| crystal | space group | case | theory | remark | mean electron mass [m_e] |
|---|---|---|---|---|---|
| BeZnSe2 (beryllium zinc selenide) | Cm | - | DFT (PBEsol) | - | 0.17 |
| Ca2HfO4 (calcium hafnium oxide) | I4/mmm | - | DFT (PBEsol) | - | 0.51 |
| RbKCdTe (rubidium potassium cadmium telluride) | F-43m | - | MGGAC | - | 0.41 |
| Li2AgF3 (lithium silver fluoride) | P-3m1 | at 3 GPa | AM05 | - | 1.06 |
| BaGe3Te4 | Pm | +1.5% biaxial strain in the (100) plane, other dimensions held | r2SCAN meta-GGA | - | 0.33 |
| TlGaF6 | R-3 | +3% biaxial strain in the (0001) plane, other dimensions held | GLLB-SC | - | 0.63 |
| CsAsCl6 | R-3m | - | DFT (PBEsol) | - | 0.66 |
| magnesium acetylide (MgC2) | P42/mnm | - | rSCAN | - | 0.43 |
| NaHCl2 | Pnnm | +4.5% uniaxial strain along [010], other dimensions held | DFT-LDA | - | 0.42 |
| InIrF6 (indium iridium fluoride) | R-3 | - | r2SCAN meta-GGA | - | 1.75 |
| In2AlP3 | Cm | - | DFT (PBEsol) | - | 0.12 |
| AlGaPbBr6 (aluminum gallium lead bromide) | R3 | -0.5% uniaxial strain along [11-20] | rev-vdW-DF2 | - | 0.45 |
| CaWSe4 (calcium tungsten selenide) | I41/a | - | DFT (PBEsol) | - | 0.76 |
| Mo4SeTe7 | P3m1 | -1.2% biaxial strain in the (0001) plane | rev-vdW-DF2 | doubtful: two programs disagree under rev-vdW-DF2 | 0.54 |
| carbon diselenide (CSe2) | P42/mnm | at 4 GPa | r2SCAN+D3(BJ) | - | 0.60 |
| C8H7BrO2 | P-1 | at 6 GPa | HSE06+D3(BJ) | - | 3.58 |